amorphous Ga-Zn-O with Ga:Zn = 5:1, O atom (bonded to 3 Ga; 3.93 Å from the defect) at an O vacancy with one H 2.0 Å away (charge -1; as H on metal; the missing O was bonded to 3 Ga; the metals nearest to the vacant site are Ga at 1.2 Å, Ga at 1.5 Å, Ga at 2.9 Å, Ga at 3.3 Å and Ga at 3.5 Å); HSE06 on r2SCAN geometries (remark: such values missed their lab check; a learned potential made the glass; metals trap two of the electrons; includes a lasting rearrangement of the glass); ¹⁷O quadrupolar coupling constant C_Q: 6.17 MHz
amorphous In-Ga-O with In:Ga = 1:5, O atom (bonded to 3 Ga at 1.85 to 1.96 Å), defect-free, quenched sample 5; r2SCAN with semicore states (remark: such values missed their lab check; a learned potential made the glass); ¹⁷O quadrupolar coupling constant C_Q: 6.57 MHz
amorphous In-Ga-Zn oxide (In:Ga:Zn = 1:4:1), O atom (bonded to 2 In and 1 Ga; to 1 In and 2 Ga without the defect; 1.51 Å from the defect) at an O vacancy (charge +2; the missing O was bonded to 1 In and 2 Ga; nearest metals Ga at 2.1 Å, In at 2.1 Å, Ga at 2.6 Å, Ga at 3.0 Å and In at 3.5 Å); LAK on r2SCAN geometries (remark: such values missed their lab check; a learned potential made the glass); ¹⁷O quadrupolar coupling constant C_Q: 4.54 MHz
a-InGaZnO (In:Ga:Zn = 2:3:1), O atom (bonded to 4 In; 2.39 Å from the defect) at interstitial H (charge -1; as H on metal; nearest metals In at 1.9 Å, In at 2.0 Å, Ga at 2.7 Å, In at 3.1 Å and Zn at 3.2 Å); LAK on r2SCAN geometries (remark: such values missed their lab check; a learned potential made the glass; usually not the lowest form at this charge; includes a lasting rearrangement of the glass); ¹⁷O quadrupolar coupling constant C_Q: -1.83 MHz